Simulation summary

At the r2SCAN on HSE06 geometries level, the Au$_{\mathrm{Si}}$–Ge$_{\mathrm{Si}}$ center in diamond cubic silicon (charge 0, spin 3/2, about C3v symmetry, nucleus: Au with 3 Si at 2.42 Å and 1 Ge at 2.52 Å, part of the defect and with the most spin) (remark: transition-metal guests' couplings missed their lab check; the ground state is unsure; the orbital term is left out, and may be large) shows an isotropic ¹⁹⁷Au hyperfine coupling a of -44.5 MHz and an axial ¹⁹⁷Au hyperfine coupling b (A∥ = a + 2b) of -0.71 MHz.